Compound; Symmetry; Case; Method; Result
TaMo4; I4/m; -; CHGNet 0.3.0 (machine-learned potential); frequency of the lowest Γ-point optical mode (negative values denote imaginary frequencies) 53.83 cm-1
BiYO3; R-3; -; rVV10; volume per atom 15.9 A^3/atom
RaSrBr4; R-3m; +2% (0001) biaxial strain; PET-MAD-S 1.6+D3(BJ) (machine-learned potential); "energy relative to the unstrained structure 2.329 meV per atom; direction-averaged in-plane stress σip (positive for tension) 0.521 GPa"
CaGe; Cmcm; -; PBEsol; "transverse elastic wave velocity in the polycrystal 3.070 km/s; θD from the mean sound velocity 349.9 K"
Y2Cu2Ga; Cmmm; -; HSE06; formation energy from the elements -0.43 eV atom⁻¹
AgInSn2; P4/mmm; -; HISS; calculated VBM–CBM gap 0.00 eV
FrLuS2; P63/mmc; -; PET-MAD-S 1.6 (machine-learned potential); volume per atom 28.7 A^3/atom
Ga3AlP3N; Pm; -; r²SCAN; calculated VBM–CBM gap 0.44 eV
Mo3Co; Pm-3n; same cell size and shape as Mo3Al; HSE06; total magnetic moment per atom 0.70 Bohr magnetons per atom
Mg2ScCu; I4/mmm; -; r²SCAN; volume per atom 19.5 A^3/atom
ordered Al0.5In0.5N; P-4m2; uniaxially strained by +2% along [100]; PBEsol; volume per atom 12.9 A^3/atom
Nb2AlN; R-3m; -; BLYP; volume per atom 14.8 A^3/atom